First-principles data

Compound  Space group  Case  Method  Remark  Result
hexagonal BaBeGeO4 (0001) surface  No. 173  -  r2SCAN  may be polar  surface energy 1.1 J/m2
Sc2Zr2Mn3Fe3Ru2  P-6m2  -  r2SCAN  -  bulk modulus 115 GPa
orthorhombic AgPSe (100) surface  No. 62  -  r2SCAN  -  adsorption energy of COOH by r2SCAN 0.20 eV; adsorption energy of HCOO by r2SCAN -0.30 eV; adsorption energy of COOH less that of HCOO by r2SCAN 0.5 eV
spinel CdAl2O4  -  -  HSE06 with spin-orbit coupling where it matters, at 300 K  -  density-of-states mass of the electrons in HSE06 0.34 mₑ
orthorhombic Sc3MoO7  No. 20  neutral Mo vacancy (VMo), Mo-rich  r2SCAN+U  -  formation energy 4.9 eV
tetragonal Rh2TlAs2  No. 139  -  r2SCAN  -  bulk modulus 59 GPa
tetragonal W10Ge10Si9 (001) surface  No. 139  -  r2SCAN  -  surface energy 1.1 J/m2
Nb3Se8Br4  P-1  -  r2SCAN+rVV10  -  volume 26 Å³/atom